1. defect chalcopyrite HgIn₂Te₄ (space group I4̄), neutral Te vacancy, μ_Te at the Te-rich limit: r²SCAN+rVV10 ΔEf 1.80 eV
2. σ-Ta₁₁Pt₄, (221) slab: DFT (r2SCAN) E_surf 2.88 J m-2
3. ordered Cd₀.₅Zn₀.₅Te (space group P4̄m2): hybrid DFT (HSE06) valence-band Nv*K* at the HSE06 level 0.8, smallest eigenvalue of the HSE06 hole effective mass tensor 0.40 m0, HSE06-calculated hole mass mh along the highest-mass direction 0.58 m0, smallest HSE06-calculated vertical energy distance from the hole band to the next band near the VB edge 0.09 eV, assured valence-band Fermi surface complexity factor Nv*K* from HSE06 0.8, assured HSE06 hole DOS effective mass 0.39 m0
4. Ca₇Ta₁₂SiO₃₈ (space group R3): DFT (r2SCAN) E_f -3.09 eV per atom
5. Mo2O3 (space group R-3c): r²SCAN+U E_f(V_O) at the surface 4.68 eV
6. Cu₆TaNbSe₈ (space group F4̄3m): DFT (r2SCAN) static dielectric constant for point-charge screening 7.0
7. Cu₂CdGeSeS₃ (space group Cm), neutral Cu vacancy, μ_Cu at the Cu-rich limit: DFT (r2SCAN) ΔEf 0.53 eV
8. LiNiBO₃ (space group P6̄), (0001) slab: r²SCAN+U ionization potential 5.24 eV